Simulation summary

V_Si near the interface of SiO2 on the 4H polytype of SiC, (1-100) face, in 4H-SiC, d = 5.5 Å from interface 1, site CN = 4 (C); HSE06 hybrid DFT (remark: one site in one model); total spin moment in charge state -4 0.00 μ_B; minimum carbon–carbon separation across the vacancy in the -4 charge state 3.29 Å